First-principles data

Crystal; Symmetry; System; Functional; Result
trigonal ordered Ga0.5Al0.5As0.5Sb0.5; P3m1, no. 156; -; PET-MAD-S 1.6 (machine-learned potential); volume 26 Å³/atom
tetragonal CuIrY2C; P4/mmm, no. 123; using the Y2IrAuC cell parameters; r2SCAN+SOC; density of states within about 0.2 eV of the Fermi level 0.296 states/eV per atom
orthorhombic FeTi; Cmmm, no. 65; -; DFT-PBEsol; magnetic moment 0.2 μB/atom
rhombohedral HgPb4Se3Te2; R3m, no. 160; -; DFT (r2SCAN); volume 30 Å³/atom